Calculated properties

crystal & case & theory & remark & ⁸⁹Y Fermi contact coupling a$_{iso}$ [MHz] & ⁸⁹Y uniaxial hyperfine constant (A∥ − a$_{iso}$)/2 [MHz] \\
\hline
cubic yttrium(III) oxide & Zn$_{Y}$, charge 0, spin 1/2, on the Y site with 6 O at a mean 2.28 Å, about C1 symmetry, nucleus: Y with 6 O at 2.22 to 2.33 Å, 2.33 Å from the atom with the most spin & HSE06 & a lower, rearranged state exists; the isotropic part lacks core polarization & 6.14 & -0.13 \\